Calculated properties

When an atomically thin sheet of ZrSnS4 (+1.6% uniaxial strain in its plane, at right angles to a shortest lattice vector) is calculated with PET-MAD-S 1.6 (machine-learned potential), the energy relative to the unstrained cell is 2.003 meV/atom and the uniaxial stress, positive in tension is 0.979 N/m.

When monoclinic hafnium oxide (+0.5% biaxial strain in the (010) plane) is calculated with PET-OMAD-S (machine-learned potential), the energy relative to the unstrained cell is 0.460 meV/atom and the mean in-plane stress, positive in tension is 1.305 GPa.

We ran SevenNet-0 (machine-learned potential) on Li2HfWO6 in R3, No. 146 (-4.5% uniaxial strain along [0001], other dimensions held) and found that its energy relative to the unstrained cell is 15.95 meV/atom and its uniaxial stress, positive in tension is -10.41 GPa.

When Pt2AgCu5 in Cmmm, No. 65 (-0.75% biaxial strain in the (010) plane) is calculated with GGA-PBE, the energy relative to the unstrained cell is 0.592 meV/atom and the mean in-plane stress, positive in tension is -0.875 GPa.

When InAl3N4 in P3m1, No. 156 (-1.2% uniaxial strain along [0001]) is calculated with PET-OMat-S (machine-learned potential), the energy relative to the unstrained cell is 1.688 meV/atom and the uniaxial stress, positive in tension is -3.593 GPa.

We ran GGA-PBEsol on TaNbCo6 in P4/mmm, No. 123 (+1.6% biaxial strain in the (001) plane) (remark: doubtful) and found that its energy relative to the unstrained cell is 7.495 meV/atom.

When NbSbO5 in Cc, No. 9 (-1.6% biaxial strain in the (001) plane) is calculated with MACE-MPA-0 (machine-learned potential), the energy relative to the unstrained cell is 4.474 meV/atom and the mean in-plane stress, positive in tension is -3.675 GPa.

We ran PET-OMat-S (machine-learned potential) on corundum-type titanium(III) oxide in R-3c, No. 167 (+3% biaxial strain in the (0001) plane) and found that its energy relative to the unstrained cell is 13.63 meV/atom and its mean in-plane stress, positive in tension is 6.829 GPa.

We ran PET-OMAD-S+D3(BJ) (machine-learned potential) on Bi6Te5Se in P3m1, No. 156 (-3% biaxial strain in the (0001) plane) and found that its energy relative to the unstrained cell is 7.659 meV/atom and its mean in-plane stress, positive in tension is -1.339 GPa.

When GaAl3O6 in R3, No. 146 (-3% uniaxial strain along [0001]) is calculated with AM05 (remark: doubtful: it includes the strain energy of another functional's geometry), the energy relative to the unstrained cell is 3.254 meV/atom.

When FeB-type titanium monosilicide (+1% uniaxial strain along [010], other dimensions held) is calculated with PET-OMat-S (machine-learned potential), the energy relative to the unstrained cell is 1.173 meV/atom and the uniaxial stress, positive in tension is 2.519 GPa.

When Zr2CN in R-3m, No. 166 (+0.75% biaxial strain in the (0001) plane) is calculated with PET-OMAD-S (machine-learned potential), the energy relative to the unstrained cell is 1.870 meV/atom and the mean in-plane stress, positive in tension is 3.247 GPa.

When B2 MgSc (+2% uniaxial strain along [110], other dimensions held) is calculated with PET-MAD-S 1.6 (machine-learned potential), the energy relative to the unstrained cell is 3.260 meV/atom and the uniaxial stress, positive in tension is 2.182 GPa.

When SnWO5 in Pm, No. 6 (+1.5% biaxial strain in the (010) plane) is calculated with r²SCAN, the energy relative to the unstrained cell is 5.597 meV/atom and the mean in-plane stress, positive in tension is 4.534 GPa.

When MgAgP in Pnma, No. 62 (+3% biaxial strain in the (001) plane) is calculated with GGA-PBE, the energy relative to the unstrained cell is 8.243 meV/atom and the mean in-plane stress, positive in tension is 2.350 GPa.

We ran GGA-PBEsol on Sc4AlN5 in R-3m, No. 166 (-2.4% biaxial strain in the (0001) plane) and found that its energy relative to the unstrained cell is 21.07 meV/atom and its mean in-plane stress, positive in tension is -13.68 GPa.